DFT results

1. H-saturated Si(111) (one H bonded to each top Si atom) after 3.5 HF per nm² have been adsorbed, removal of one surface atom as SiF2(g), surface unit cell of 1.15 nm²: RPBE//r2SCAN+rVV10 (remark: not checked against measurements; a rebuilt layer, which a real surface needn't reach; an upper bound) ΔE_rem (minimum over sites found, any ligands supplied by the surface) 1.63 eV